According to PBEsol+D3(BJ), Sb2S3 in R-3m (at a (0001) biaxial strain of -0.5%) has a theoretical energy separation between the highest filled and lowest empty states of 0.151 eV.
According to DFT (LDA), Sb substituting for S (site 3 of 4) in ZrSn3S8 in C2/m (12.5% Sb) has a theoretical energy separation between the highest filled and lowest empty states of 0.000 eV.
At the DFT-PBEsol level, ordered In0.5Ga0.5Te in I4/mcm shows a theoretical energy separation between the highest filled and lowest empty states of 0.000 eV.
At the PBE0 level, a neutral Si vacancy (site 3 of 13) in GeSi13 in R3m (42-atom cell) (remark: doubtful: the run may have ended in a false, metastable or unconverged electronic or spin state) shows a theoretical energy separation between the highest filled and lowest empty states of 0.000 eV, a net μ_spin per cell of 0.500 μ_B and a max. atomic spin moment ms of 0.122 μ_B.
At the DFT-PBEsol level, a neutral vacancy on the Te sublattice (V(Te)) (next to 2 Ge and 4 Sn) in ordered Sn0.5Ge0.5Te in P4/mmm (cell size N_atoms = 32) shows a theoretical energy separation between the highest filled and lowest empty states of 0.000 eV.
According to DFT (LDA), Sn2PtS2Se4 in Cm has a theoretical energy separation between the highest filled and lowest empty states of 0.170 eV.
According to PBE+D3(BJ), neutral In on the Ga site (In(Ga)) (next to 1 Ga and 3 Te) in InGa3Te2Se2 in P3m1 (cell size N_atoms = 32) has a theoretical energy separation between the highest filled and lowest empty states of 0.072 eV.
At the PBEsol+D3(BJ) level, a neutral vacancy on the P sublattice (V(P)) (site 3 of 7) in Ga4Al4P7As in P3m1 (cell size N_atoms = 48) shows a theoretical energy separation between the highest filled and lowest empty states of 0.000 eV.
According to DFT-PBE, neutral As on the Ga site (As(Ga)) (site 3 of 3) in Ga3AlAs2Sb2 in Pmm2 (cell size N_atoms = 32) has a theoretical energy separation between the highest filled and lowest empty states of 0.000 eV.
According to DFT (r2SCAN), a neutral Si interstitial (Si(i)) in ordered Si0.75Ge0.25 in Imm2 (cell size N_atoms = 32) has a theoretical energy separation between the highest filled and lowest empty states of 0.000 eV.
At the DFT (LDA) level, substitutional Mg on the In site (Mg(In)) (next to 3 P and 1 Sb) in In2GaP2Sb in P3m1 (25% Mg doping) shows a theoretical energy separation between the highest filled and lowest empty states of 0.000 eV.
According to DFT (LDA), Cu3In2GaSe6 in P-4m2 has a theoretical energy separation between the highest filled and lowest empty states of 0.000 eV.
According to DFT-PBEsol, P substituting for S (next to 3 Cd and 1 Hg) in Cd2HgS2Te in P3m1 (1 in 8) (remark: doubtful: the moment doesn't fit the electron count, so bands are partly filled on this k-mesh) has a theoretical energy separation between the highest filled and lowest empty states of 0.000 eV.
At the HSE06@PBE level, substitutional Sb on the S site (Sb(S)) (site 2 of 3) in K3Na3B2S6 in P-1 (1 out of 12) shows a theoretical energy separation between the highest filled and lowest empty states of 1.240 eV, a net μ_spin per cell of 1 μ_B and a max. atomic spin moment ms of 0.274 μ_B.
At the DFT (r2SCAN) level, substitutional N on the C site (N(C)) (site 2 of 8) in ordered Ge0.125Si0.875C in R3m (4.17% N doping) shows a theoretical energy separation between the highest filled and lowest empty states of 0.000 eV.
According to DFT-PBEsol, substitutional S on the Cl site (S(Cl)) in RbVCl3 in P63/mmc (16.7% S doping) has a theoretical energy separation between the highest filled and lowest empty states of 0.000 eV.